formula, symmetry, functional, coherence fraction κC/(κP + κC) at room temperature from r2SCAN BTE calculations [%], "lattice thermal conductivity anisotropy ratio κ_max/κ_min at room temperature (BTE, r2SCAN)", smallest principal value of the lattice thermal conductivity tensor at room temperature from the Boltzmann transport equation with r²SCAN [W/(m K)], "⟨Γ/ω⟩ (phonon BTE, r2SCAN, 300 K) [%]", avg. lattice thermal conductivity (LTC) at room temperature with the r2SCAN meta-GGA [W/(m K)]
Al1 In1 Te3, Cc, Boltzmann equation in r2SCAN, 1.59, 1.61, 1.91, 1.13, 2.45